Calculated properties

r2SCAN+U gives Fe$_{3}$CrO$_{6}$ in R$\bar{3}$ a magnetic moment per atom of 0.2 μB/atom.
r2SCAN+U predicts that TlNiCl$_{3}$ in P6$_{3}$/mmc has a largest local moment of 1.66 Bohr magnetons, a saturation magnetic polarisation J$_{s}$ of 0.00 T and an energy by which FM order is favored over the best competing order of -7 meV per magnetic atom.